DFT results

r2SCAN shifted to the HSE06 gap run on Ce(AsO4)F (Pnma) finished: refractive index n (λ → ∞) = 1.94, electronic part of the relative permittivity (εel) = 3.78, index of refraction at 589 nm = 2.04, Δn(λ → ∞) = 0.103, birefringence at 589 nm = 0.131, Abbe value = 11
r2SCAN+rVV10 shifted to the HSE06 gap run on GdGePO (R-3m) finished: refractive index n (λ → ∞) = 3.30, electronic part of the relative permittivity (εel) = 10.9, index of refraction at 589 nm = 3.69, Δn(λ → ∞) = 0.060, birefringence at 589 nm = 0.593, energy at which direct absorption first reaches 1 per micrometre = 1.46 eV
r2SCAN shifted to the HSE06 gap run on Zn2GdNdAs2O2 (P4mm, no. 99) finished: refractive index n (λ → ∞) = 2.97, electronic part of the relative permittivity (εel) = 8.84, index of refraction at 589 nm = 3.30, Δn(λ → ∞) = 0.174, birefringence at 589 nm = 0.292, energy at which direct absorption first reaches 1 per micrometre = 2.62 eV
r2SCAN shifted to the HSE06 gap run on ScKO2 (R-3m, no. 166) finished: refractive index n (λ → ∞) = 1.85, electronic part of the relative permittivity (εel) = 3.43, index of refraction at 589 nm = 1.88, Δn(λ → ∞) = 0.082, birefringence at 589 nm = 0.088, Abbe value = 41
r2SCAN+U shifted to the HSE06 gap run on CoLiK2F6 (Immm, no. 71) finished: refractive index n (λ → ∞) = 1.52, electronic part of the relative permittivity (εel) = 2.30, index of refraction at 589 nm = 1.53, Abbe value = 38, energy at which direct absorption first reaches 1 per micrometre = 4.28 eV, calculated optical absorption onset relative to Eg = 0.25 eV
r2SCAN shifted to the HSE06 gap run on Ga27As26N (F-43m, no. 216) finished: refractive index n (λ → ∞) = 3.35, electronic part of the relative permittivity (εel) = 11.2, index of refraction at 589 nm = 3.71, energy at which direct absorption first reaches 1 per micrometre = 0.60 eV, calculated optical absorption onset relative to Eg = 0.03 eV, energy at which direct absorption first reaches 10 per micrometre = 2.50 eV
r2SCAN+U shifted to the HSE06 gap run on CrMoF6 (R-3) finished: refractive index n (λ → ∞) = 1.64, electronic part of the relative permittivity (εel) = 2.70, index of refraction at 589 nm = 1.67, Δn(λ → ∞) = 0.018, birefringence at 589 nm = 0.022, Abbe value = 34
r2SCAN shifted to the HSE06 gap run on KBrO2F2 (Cmcm, no. 63) finished: refractive index n (λ → ∞) = 1.56, electronic part of the relative permittivity (εel) = 2.44, index of refraction at 589 nm = 1.58, Δn(λ → ∞) = 0.178, birefringence at 589 nm = 0.191, Abbe value = 35
r2SCAN shifted to the HSE06 gap run on W2Y2O9 (P-1, no. 2) finished: refractive index n (λ → ∞) = 2.14, electronic part of the relative permittivity (εel) = 4.59, index of refraction at 589 nm = 2.20, Δn(λ → ∞) = 0.171, birefringence at 589 nm = 0.197, Abbe value = 29
r2SCAN shifted to the HSE06 gap + spin-orbit coupling run on LiSrIrH6 (F-43m) finished: refractive index n (λ → ∞) = 1.94, electronic part of the relative permittivity (εel) = 3.75, index of refraction at 589 nm = 1.98, Abbe value = 32, energy at which direct absorption first reaches 1 per micrometre = 5.18 eV, calculated optical absorption onset relative to Eg = 0.70 eV
r2SCAN+rVV10 shifted to the HSE06 gap run on BaSrTe2 (R-3m) finished: refractive index n (λ → ∞) = 2.33, electronic part of the relative permittivity (εel) = 5.42, index of refraction at 589 nm = 2.51, Δn(λ → ∞) = 0.005, birefringence at 589 nm = 0.010, energy at which direct absorption first reaches 1 per micrometre = 2.93 eV
r2SCAN shifted to the HSE06 gap run on ScCu5S4 (Immm, no. 71) finished: refractive index n (λ → ∞) = 3.09, electronic part of the relative permittivity (εel) = 9.55, index of refraction at 589 nm = 3.50, Δn(λ → ∞) = 0.202, birefringence at 589 nm = 0.418, energy at which direct absorption first reaches 1 per micrometre = 1.68 eV